At the RPBE-D3//r2SCAN+rVV10 level, InMe3 adsorbed on amorphous Si3N4 with 4.3 F and 4.3 NH per nm² (coverage 0.86 per nm², intact) (remark: not checked against measurements; one small patch, and a learned potential made the glass; the surface is metastable, as it has a lower form) shows an energy of adsorption, negative when adsorption is favorable of -0.67 eV.

According to RPBE//rev-vdW-DF2, SiCl4 on Si-terminated tetragonal WSi2(112) in the presence of preadsorbed oxygen (2.4 × 10¹⁴ atoms/cm²) (A = 1.24 nm²) (remark: the same calculation in rev-vdW-DF2 missed its lab check on clean surfaces; the layer rearranges into a lower form than its reference) has an E_ad (negative = bound) of 0.25 eV and an adsorption energy difference from the bare surface (positive if weaker) of 0.02 eV.

At the rev-vdW-DF2 level, Ru(cymene)(chd) adsorbed on Ru(0001) precovered with 7.5 O per nm² (1.59 nm² cell, chd: 1,3-cyclohexadiene, cymene: p-cymene) (remark: this method missed its lab check on clean surfaces; includes a transfer of charge that depends on the cell, and is probably overstated) shows an E_ad (negative = bound) of -1.25 eV.

According to rev-vdW-DF2//r2SCAN+rVV10, acetylacetone (enol) adsorbed on GaN(10-10), with one NH2 on each top Ga and one H on each top N (coverage 1.01 × 10¹⁴ cm⁻², molecular state) (remark: not checked against measurements; at best metastable, as a reacted form is lower in r2SCAN+rVV10) has an energy of adsorption, negative when adsorption is favorable of -0.47 eV.